double perovskite Ba2ScNbO6 (Fm-3m), at 16 GPa; GGA-PBEsol; volume per atom 12.6 Å3/atom
Al4P3As (I-42m), +1.2% uniaxial strain along [001]; DFT-LDA; volume per atom 20.7 Å3/atom
CdSbP (#1); GGA-PBEsol; volume per atom 25.7 Å3/atom
RbGaH4 (F-43m); r2SCAN meta-GGA; volume per atom 17.9 Å3/atom
CoIr3Sb4Te4 (#146), (0001)-plane biaxial strain: +2.4%; PET-OMat-S (machine-learned potential); volume per atom 22.9 Å3/atom
Li2CdI4 (P-42m), +1.2% biaxial strain in the (001) plane; r2SCAN+D3(BJ)-ATM; volume per atom 36.3 Å3/atom
Cu4Al (C2/m); EAM (force field); volume per atom 12.9 Å3/atom
Cd3HgSe2Te2 (#156); DFT-LDA; volume per atom 30.3 Å3/atom